Calculations on orthoferrite FeO$_{3}$Sm with r2SCAN+U and HSE06 yield a static dielectric constant of 24.
Calculations on orthorhombic Al$_{4}$GeS$_{7}$ (space group Pmn2$_{1}$, No. 31) with DFT (r2SCAN) yield a vibrational free energy (50 K) of 48 meV/atom, a vibrational free energy (100 K) of 45 meV/atom, a vibrational free energy (200 K) of 30 meV/atom, a vibrational free energy (298 K) of 6 meV/atom, a vibrational free energy (600 K) of -106 meV/atom and a vibrational free energy (1000 K) of -312 meV/atom.
Calculations on monoclinic B$_{2}$Bi$_{4}$O$_{9}$ (space group P2$_{1}$/c, No. 14) (300 K) with DFT (r2SCAN) yield a frequency below which heat is carried (50%) of 28 cm-1 and a frequency below which heat is carried (90%) of 244 cm-1.
With DFT (r2SCAN), we obtain for brown phase BaCuNd$_{2}$O$_{5}$ (remark: without LO-TO splitting) a highest zone-center phonon of 649 cm-1.